First-principles data

- Ir(100): cyclo[CH2CH2CHCHCH2CHCHCH]* → cyclo[CCH2CH2CHCHCHCH2CH]* + H*: harmonic transition-state theory on optB88-vdW//rev-vdW-DF2 (remark: the same calculation in rev-vdW-DF2 missed its lab check on barriers) log10 of the forward rate constant in s⁻¹ (200 °C) 7.5, log10 of the forward rate constant in s⁻¹ (300 °C) 8.5, log10 of the forward rate constant in s⁻¹ (400 °C) 9.2, log10 of the backward rate constant in s⁻¹ (300 °C, per site at unit coverages) 6.4
- dissociation of adsorbed CH3CH(CH3)OH into adsorbed CH3C(CH3)OH and H on CO-precovered Ru(0001) (9.8 CO per nm²), simulation cell of 1.02 nm² in the surface plane: harmonic transition-state theory on r2SCAN+rVV10//rev-vdW-DF2 (remark: the same calculation in rev-vdW-DF2 missed its lab check on clean surfaces' barriers; the barrier may be too high, as the path starts above the reactants' lowest state; the barrier may be too low, as DFT didn't follow the whole path; may be too fast, as any rise to the separated fragments isn't counted) log10 of the forward rate constant in s⁻¹ (200 °C) 2.5, log10 of the forward rate constant in s⁻¹ (300 °C) 4.3, log10 of the forward rate constant in s⁻¹ (400 °C) 5.5